First-principles data

ZnGaAlSe₄ (I-4) by r²SCAN => largest Pockels coefficient 3.17 pm/V, largest n3r 48.3 pm/V, largest n3r over the permittivity along the field 5.39 pm/V
Mn₂P₂S₇ (C2) by r²SCAN => isochoric specific heat at 298 K 0.592 J/(g K)
half-Heusler TaFeSb (F-43m) by r²SCAN => highest mode slope 2.6 cm-1/GPa, highest mode Gruneisen parameter 1.80, least Gruneisen parameter of modes from 50 cm-1 1.8, bulk modulus 190 GPa
Sr₄LaO(BO₃)₃ (Cm) by r²SCAN (remark: without LO-TO splitting) => top optical phonon 1313 cm⁻¹
Na₂MgGeO₄ (Pc) by r²SCAN => electron Frohlich coupling 1.90, electron polaron binding 128 meV, electron polaron mass 0.59 m_e, hole Frohlich coupling 7.54, mean longitudinal polar phonon 66 meV
Aurivillius-phase SrBi₂Ta₂O₉ (Cmc2₁), tantalum 4f7/2 core state by HSE => binding energy from the valence band top 22.85 eV
Ca₂Mo₃O₈ (P6₃mc), temperature: 300 K by r2SCAN+U => lattice thermal conductivity within one 100 nm grain (a) 5.0 W/(m K), lattice thermal conductivity within one 100 nm grain (b) 5.0 W/(m K), lattice thermal conductivity within one 100 nm grain (c) 2.9 W/(m K)
Sr₂Sb₂O₇ weberite, holes in the valence band by r2SCAN+SOC => highest power factor over relaxation time (300 K) 13 ×10¹⁰ W/(m K² s), highest power factor over relaxation time (600 K) 21 ×10¹⁰ W/(m K² s), highest power factor over relaxation time (900 K) 25 ×10¹⁰ W/(m K² s)
Cu₂MgSiSe₂S₂ (C2) by r²SCAN (remark: signs depend on the cell's orientation) => Pockels coefficient (r63) -0.75 pm/V, Pockels coefficient (r32) -0.69 pm/V, Pockels coefficient (r52) -0.66 pm/V, Pockels coefficient (r12) 0.65 pm/V, Pockels coefficient (r43) -0.60 pm/V, Pockels coefficient (r61) 0.36 pm/V
TiIrZnAl (F-43m) by r²SCAN => rms displacement along one axis at 0 K (Ti) 0.040 Å, rms displacement along one axis at 0 K (Ir) 0.030 Å, rms displacement along one axis at 0 K (Zn) 0.047 Å, rms displacement along one axis at 0 K (Al) 0.049 Å
Fe₁₃Ge₃ (Pm-3m), temperature: 300 K by r²SCAN (remark: metallic, and in good metals electrons carry most of the heat; the lattice part leaves out scattering by electrons, so may be too high) => electronic thermal conductivity by Wiedemann Franz at 300 K (PBEsol) 24 W/(m K), lattice thermal conductivity 7.1 W/(m K), isotopically pure lattice thermal conductivity 7.2 W/(m K), lattice thermal conductivity in 100 nm grains 6.1 W/(m K), lattice thermal diffusivity 2.2 mm²/s, isochoric heat capacity 3.16 MJ/(m³ K), heat capacity weighted anharmonic linewidth percent of frequency 1.7
As₂Se₃ (R-3m) by r2SCAN+rVV10 (remark: without LO-TO splitting) => top optical phonon 256 cm⁻¹
SrCuScS₃ (Cmcm) by r²SCAN => vibrational free energy (50 K) 35 meV/atom, vibrational free energy (100 K) 32 meV/atom, vibrational free energy (200 K) 16 meV/atom, vibrational free energy (298 K) -11 meV/atom, vibrational free energy (600 K) -136 meV/atom, vibrational free energy (1000 K) -361 meV/atom
Li5CrBr8 (Cmmm) by r2SCAN+U => rms displacement at 298 K (Br, a) 0.134 Å, rms displacement at 298 K (Br, b) 0.131 Å, rms displacement at 298 K (Br, c) 0.131 Å
RbNdSe₂ (R-3m), temperature: 300 K by r2SCAN+rVV10 => lattice thermal conductivity within one 100 nm grain (a) 3.0 W/(m K), lattice thermal conductivity within one 100 nm grain (b) 3.0 W/(m K), lattice thermal conductivity within one 100 nm grain (c) 1.5 W/(m K)
AlTaO₄ (I4₁md), temperature: 600 K by r²SCAN => lattice thermal conductivity (a) 5.0 W/(m K), lattice thermal conductivity (b) 5.0 W/(m K), lattice thermal conductivity (c) 4.8 W/(m K)
YWN₃ (Ama2), temperature: 600 K by r²SCAN => cubic forces at classical thermal displacements percent of harmonic 18, four phonon percent of heat carrying phonons scattering 10, tunnelling percent of conductivity 13
Ti₂Pt₂InSb (I-42d) by r²SCAN => strongest infrared line 213 cm-1, strongest infrared line's intensity 747 km/mol, total infrared intensity 1641 km/mol, highest polar longitudinal frequency 263 cm-1
BaHBr (P4/nmm) by r2SCAN+rVV10 (remark: without LO-TO splitting) => top optical phonon 873 cm⁻¹
Sc₂Zr₃Fe₂ (C2/m), temperature: 300 K by r²SCAN => median free path (heat carriers) 15 nm, median speed (heat carriers) 2.1 km/s, median lifetime (heat carriers) 7.1 ps
ordered CuAlSe₁.₅S₀.₅ (C2), conduction electrons by HSE06+SOC => highest power factor over relaxation time (with a coefficient of at least 100 microvolt per K, 300 K) 1.7 ×10¹⁰ W/(m K² s), highest power factor over relaxation time (with a coefficient of at least 100 microvolt per K, 600 K) 4.9 ×10¹⁰ W/(m K² s)
CsCl-type ScZn by r²SCAN => superconducting temperature at other mu star (0.10) 0.14 K, superconducting temperature at other mu star (0.16) 0.00 K
Y₂C electride (R-3m), carbon 1s core state by HSE => binding energy from the Fermi level 280.91 eV
CaAg₂F₈ (I422), conduction electrons by r2SCAN+SOC => Seebeck coefficient at 900 K (doping 1e+18 per cm³) -830 μV/K, Seebeck coefficient at 900 K (doping 1e+19 per cm³) -633 μV/K, Seebeck coefficient at 900 K (doping 1e+20 per cm³) -435 μV/K, Seebeck coefficient at 900 K (doping 1e+21 per cm³) -237 μV/K
NiMnCr₂O₆ (R3) by r2SCAN+U and HSE06 => largest shear thickness coupling k2 0.5 %, largest clamped film e31f 0.38 C/m², largest harvesting figure 1.5 GPa
ordered Hg₀.₅Zn₀.₅Se (Cm) by HSE06+SOC => undoped Seebeck coefficient with scattering by density of states (600 K) -704 μV/K, undoped Seebeck coefficient with scattering by density of states (900 K) -464 μV/K
Sb₂TeSe₂ (R-3m) by r2SCAN+rVV10 => percent change of axes for 1 percent of volume (a) 0.16, percent change of axes for 1 percent of volume (c) 0.68
NaHoP₂O₇ (P2₁/c), temperature: 300 K by r²SCAN => lattice thermal conductivity within one 100 nm grain (a) 0.97 W/(m K), lattice thermal conductivity within one 100 nm grain (b) 1.1 W/(m K), lattice thermal conductivity within one 100 nm grain (c) 1.2 W/(m K)
Co₂Ge (Pnma) by r²SCAN => highest mode slope 2.9 cm-1/GPa, highest mode Gruneisen parameter 1.83, least Gruneisen parameter of modes from 50 cm-1 1.4, bulk modulus 197 GPa
MnPt₇ (Fm-3m) by r²SCAN => rms displacement along one axis at 298 K (Mn) 0.078 Å, rms displacement along one axis at 298 K (Pt) 0.070 Å
WAlB (Cmcm) by r2SCAN+SOC (remark: The undoped crystal's own electrons and holes change the coefficient by 10 μV/K or more up to 10²¹ per cm³ at 300 K, up to 10²¹ at 600 K and up to 10²¹ at 900 K, and the second set's often at heavier doping and lower temperature too. Those values, of which some even have their sign reversed, hang on the overlap, and on giving electrons and holes the same relaxation time. r2SCAN can close a real gap. HSE06 gives these bands no gap) => undoped Seebeck coefficient (c, 300 K) -14 μV/K, undoped Seebeck coefficient (c, 600 K) -19 μV/K, undoped Seebeck coefficient (c, 900 K) -19 μV/K
AlCr₅S₈ (F-43m) by r²SCAN => highest phonon frequency 419 cm-1, highest longitudinal phonon frequency at gamma 411 cm-1, mean phonon frequency 254 cm-1, Debye temperature of the mean phonon frequency 487 K, widest phonon gap 16 cm-1, zero point energy 47.3 meV/atom